Calculated properties

Formula, System, Functional, Remark, Result
H interstitial near the Al₂O₃/Al₀.₂₅Ga₀.₇₅N(0001) interface, "1.2 Å into amorphous Al₂O₃ from interface 1, Ga face (0001) of Al₀.₂₅Ga₀.₇₅N against Al₂O₃, bonded to 1 O at charge +1 and to 1 Al at charge -1", HSE06, "one site in one model; one charge is only metastable; the H stays a proton, with its electrons on the stack's own atoms; this method missed its lab check", "thermodynamic charge transition level ε(+1/0) referenced to the Al₀.₂₅Ga₀.₇₅N valence band maximum 3.89 eV; trap level (+1/0) below E_C of Al₀.₂₅Ga₀.₇₅N -0.18 eV; E_t − E_v (+1/0), a-Al₂O₃ 4.21 eV; E_c − E(+1/0), amorphous Al₂O₃ 1.23 eV"
a Si dangling bond (backed by three N) near the interface of Si3N4 on the polar faces of Al0.25Ga0.75N, "5.1 Å into the amorphous Si3N4 from interface 2, the N face, (000-1), of Al0.25Ga0.75N against Si3N4", r2SCAN, one site in one model; the glass itself may hold the carrier; the same calculation in HSE06 missed its lab check, thermodynamic charge transition level ε(0/-1) referenced to the Al₀.₂₅Ga₀.₇₅N valence band maximum 2.65 eV